Within r2SCAN, from the Fermi surface, Zr₃Mo₃GeP₂ (space group P6̄2m) is found to have a mean plasma frequency of 2.37 eV.
Within DD-r2SCANH, KCl₃ (space group P3̄c1) is found to have an excess of the least direct gap over the band gap by DD-r2SCANH of 0.00 eV.